Simulation summary

At the r2SCAN+rVV10 level, Sr19In8N7 [Fm-3m] shows a V/N of 28 Å3/atom.

At the r2SCAN level, germanous oxide [P212121] shows an E_b (hydrogenic donor) of 56.2 meV, a donor Bohr radius of 9.3 Å and a static relative permittivity ε_r screening a point charge of 13.4.

At the r2SCAN level, FePt2Cu [I4/mmm] shows a V/N of 14 Å3/atom.

According to r2SCAN, N16RhY7Zr8 [P-1] has a ρ_calc of 6.68 g/cm^3, a decomposition energy ΔE_d (compound minus competing phases) of 74 meV atom⁻¹, a cohesive energy (E_coh) of 6.72 eV/atom and a total DOS at the Fermi energy of 0.26 per eV per atom.

At the a hydrogen-like model (on r2SCAN+rVV10's band mass) level, F in an interstitial position (F_i) in P3SbSn2Zn2 [C2] (remark: a hydrogen-like estimate) shows an energy of the defect's acceptor level (E_VBM = 0) of 0.02 eV and an energy separation between the deepest defect level and the nearest band edge of 0.02 eV.

At the HSE06 level, AuCl3Cs4 [P4/mmm] shows a calculated energy band gap of 2.8 eV.

At the r2SCAN level, the (130) surface of LaMg2Ni [Cmcm] (no spin) shows an electron work function of 3.2 eV.

According to B3LYP, CuCd15Se16 [Im-3m] has a ρ_calc of 6.54 g/cm^3 and a decomposition energy ΔE_d (compound minus competing phases) of 259 meV atom⁻¹.

At the r2SCAN level, Fe7Ga [I4/mmm] shows an average energy of a set of vacancies of 1.75 eV.

At the r2SCAN level, the (310) surface of spinel Y2CdS4 [Fd-3m] shows a surface energy per unit area of 0.7 J m-2.

At the the study of doping limits (r2SCAN, against HSE06's band edges) level, AgAl3As2Se2 [P-4m2] shows an E_CBM − E_pin for n-type doping of 0.98 eV and a p-type doping limit relative to the valence band maximum of 0.34 eV.

According to the study of doping limits (r2SCAN, against HSE06's band edges), CaN2Zr [R-3m] has an E_CBM − E_pin for n-type doping of -1.07 eV and a p-type doping limit relative to the valence band maximum of 0.55 eV.